First-principles data

formula, symmetry, system, method, remark, "initial-state Si 2p binding-energy shift from the perfect crystal (mean over 3 atoms 2.8 Å from the defect's centre, the 4th highest in value of 4 sorts there) [eV]", "Si 2p EB(defective) − EB(pristine), initial state only, single atom, 3rd highest value of 4 kinds of site at 2.8 Å from the defect centre [eV]", "Si 2p BE(defective) − BE(pristine), initial state only, single atom, 2nd highest value of 4 kinds of site at 2.8 Å from the defect centre [eV]", "initial-state Si 2p core-level binding-energy shift relative to the perfect crystal (single atom 2.8 Å from the defect center, highest value among 4 inequivalent sites at that distance) [eV]", "mean initial-state Si 2p binding energy shift of 3 atoms at 4.0 Å from the defect centre, relative to the pristine crystal [eV]", "mean initial-state Si 2p binding energy shift of 6 atoms at 4.7 Å from the defect centre, relative to the pristine crystal [eV]"
diamond cubic Si, Fd-3m, "Al on Si's site next to a vacancy of Si, charge +1", r²SCAN, such values missed their lab check; HSE06 may give another structure; one k-point can split like atoms by about 0.3 eV; the frozen core may make Si's shifts 10 to 20% too large, 0.38, 0.43, 0.50, 0.57, 0.15, 0.28